Calculated properties

Within GGA-PBE, fcc Ni (spin-unpolarized) (remark: doubtful: it includes the strain energy of another functional's geometry) is found to have a ΔE relative to the ferromagnetic (FM) start of 57.72 meV per Ni atom.

A nanosheet of SnBiSbTe₄ was studied in HSE06@PBE, where its ionization potential (IP) equals 5.2 eV.

Within PET-OMat-S (machine-learned potential), ScGaN2 [C2/m] is found to have a formation energy from the elements of -1.0 eV per atom.

Within GGA-PBE, zincblende SiC (at p = 4 GPa) is found to have a calculated smallest direct gap of 4.545 eV. As measured, SiC (3C, F-43m) at ambient pressure has a smallest direct gap of 6.0 eV (298 K).

Within DFT-LDA, tetragonal W₂Se [P4/nmm, tetragonal] (using the Ta₂Se cell parameters) is found to have a density of states within about 0.2 eV of the Fermi energy of 0.852 states/eV per atom.

trigonal Y₂SbTe₂S [P-3m1, trigonal] was studied in r²SCAN, where its formation energy from the elements equals -1.2 eV per atom.

Within PET-OMat-S (machine-learned potential), spinel Y₂CdSe₄ is found to have an average volume per atom of 29 Å³ per atom.

A nanosheet of MoS₂ (uniaxial Δa/a0 = -1.5%, with a the shortest lattice vector) was studied in GGA-PBE, where its electron affinity χ equals 4.2 eV.

In2GaAlO6 [R3] (at 2 GPa) was studied in SevenNet-0+D3(BJ) (machine-learned potential), where its average volume per atom equals 11 Å³ per atom.

Within LDA (VWN), orthorhombic FePtPdNi [Pmmm, orthorhombic] (biaxial ε∥ = -4.5%, (010) plane) is found to have a density of states within about 0.2 eV of the Fermi energy of 1.032 states/eV per atom, a mean carrier speed at the Fermi energy of 2.873 10⁵ m/s, a spin polarization P close to the Fermi level of -52.00 % and a largest local spin magnetic moment μ_spin of 3.029 Bohr magnetons.

tetragonal Cd₃STe₂ [I-4m2, tetragonal] was studied in MACE-MPA-0 (machine-learned potential), where its average volume per atom equals 33 Å³ per atom.

Within GFN1-xTB (tight binding), NbWMo2S8 [Imm2] is found to have a density of states within about 0.4 eV of the Fermi energy of 0.307 states/eV per atom.

orthorhombic BaZnF₄ [Cmc2₁, orthorhombic] (+0.5% [100] uniaxial strain) was studied in CHGNet 0.3.0 (machine-learned potential), where its E(ε) − E(0) equals 0.088 meV atom⁻¹ and its tension-positive uniaxial stress equals 0.363 GPa.

hexagonal ZrWC₂ [P-6m2, hexagonal] (biaxial ε∥ = +1%, (0001) plane) was studied in GGA-PBEsol, where its average volume per atom equals 12 Å³ per atom.

trigonal ordered Ga₀.₅Al₀.₅As [P3m1, trigonal] (at p = 0.5 GPa) was studied in GFN1-xTB (tight binding), where its average volume per atom equals 23 Å³ per atom.

orthorhombic InOH [Fddd, orthorhombic] was studied in SevenNet-0+D3(BJ) (machine-learned potential), where its average volume per atom equals 12 Å³ per atom.